DFT results

With r2SCAN, we obtain for Ni2In-type CaH₂ a Bader partial charge averaged over Ca sites of 1.46 e and a Bader partial charge averaged over H sites of -0.73 e. Calculations on RaHgO₂ (space group No. 166) with r2SCAN+rVV10 yield a Bader partial charge averaged over Ra sites of 1.64 e, a Bader partial charge averaged over Hg sites of 0.74 e and a Bader partial charge averaged over O sites of -1.19 e. With r2SCAN+rVV10, we obtain for Ba₂IrGe (space group No. 160) a Bader partial charge averaged over Ba sites of 0.84 e, a Bader partial charge averaged over Ir sites of -1.39 e and a Bader partial charge averaged over Ge sites of -0.29 e. Calculations on CuSe (space group No. 216) with r2SCAN yield a Bader partial charge averaged over Cu sites of 0.50 e and a Bader partial charge averaged over Se sites of -0.50 e. With r2SCAN+rVV10, we obtain for Cs2Ag2TiTe4 (space group C222) a Bader partial charge averaged over Cs sites of 0.78 e, a Bader partial charge averaged over Ag sites of 0.06 e, a Bader partial charge averaged over Ti sites of 1.48 e and a Bader partial charge averaged over Te sites of -0.79 e. Calculations on CoNiPd (space group No. 107) with r2SCAN yield a Bader partial charge averaged over Co sites of 0.30 e, a Bader partial charge averaged over Ni sites of 0.01 e and a Bader partial charge averaged over Pd sites of -0.30 e. With r2SCAN, we obtain for Ti2Ta2Nb3 (space group C2/m) a Bader partial charge averaged over Ti sites of 0.89 e, a Bader partial charge averaged over Ta sites of -0.41 e and a Bader partial charge averaged over Nb sites of -0.32 e. With r2SCAN, we obtain for YCu₂In (space group No. 194) a Bader partial charge averaged over Y sites of 1.65 e, a Bader partial charge averaged over Cu sites of -0.71 e and a Bader partial charge averaged over In sites of -0.22 e. With r2SCAN, we obtain for La2PdZrS5 (space group Cmc21) a Bader partial charge averaged over La sites of 1.89 e, a Bader partial charge averaged over Pd sites of -0.04 e, a Bader partial charge averaged over Zr sites of 2.03 e and a Bader partial charge averaged over S sites of -1.15 e. Calculations on Zr5Al2Sb (space group I4/mcm) with r2SCAN yield a Bader partial charge averaged over Zr sites of 0.87 e, a Bader partial charge averaged over Al sites of -1.24 e and a Bader partial charge averaged over Sb sites of -1.83 e. Calculations on VNi₂Al₃ (space group No. 123) with r2SCAN yield a Bader partial charge averaged over V sites of 0.22 e, a Bader partial charge averaged over Ni sites of -2.02 e and a Bader partial charge averaged over Al sites of 1.28 e. With r2SCAN, we obtain for TaNiAs₂ (space group No. 164) a Bader partial charge averaged over Ta sites of 1.35 e, a Bader partial charge averaged over Ni sites of 0.13 e and a Bader partial charge averaged over As sites of -0.74 e. Calculations on RaPuCl₆ (space group No. 148) with r2SCAN+U yield a Bader partial charge averaged over Ra sites of 1.71 e, a Bader partial charge averaged over Pu sites of 2.31 e and a Bader partial charge averaged over Cl sites of -0.67 e. With r2SCAN+rVV10, we obtain for Cs3BaGe2Br9 (space group P-3m1) a Bader partial charge averaged over Cs sites of 0.88 e, a Bader partial charge averaged over Ba sites of 1.51 e, a Bader partial charge averaged over Ge sites of 1.02 e and a Bader partial charge averaged over Br sites of -0.69 e. With r2SCAN, we obtain for YPdPt₂Ge₂ (space group No. 164) a Bader partial charge averaged over Y sites of 1.88 e, a Bader partial charge averaged over Pd sites of -0.15 e, a Bader partial charge averaged over Pt sites of -1.19 e and a Bader partial charge averaged over Ge sites of 0.33 e. With r2SCAN+rVV10, we obtain for Cs2BaCdBi2 (space group Pmc21) a Bader partial charge averaged over Cs sites of 0.63 e, a Bader partial charge averaged over Ba sites of 1.27 e, a Bader partial charge averaged over Cd sites of 0.07 e and a Bader partial charge averaged over Bi sites of -1.30 e.